First-principles data

Within DFT (r2SCAN), an O atom (bonded to 1 In, 2 Ga and 1 Zn; 3.59 Å from the defect) at interstitial H (charge -1; as a hydroxyl; nearest metals Ga at 2.4 Å, In at 2.5 Å, Zn at 2.5 Å, In at 2.8 Å and In at 2.8 Å) in amorphous InGaZnO4 (cooled at 270 K/ps) (remark: such values missed their lab check; a learned potential made the glass; metals trap two of the electrons, and in HSE06 such forms are almost never as stable as charge +1; includes a lasting rearrangement of the glass) is found to have an electric quadrupole coupling constant C_Q of the O-17 nucleus of 2.08 MHz and an electric field gradient asymmetry parameter of 0.50.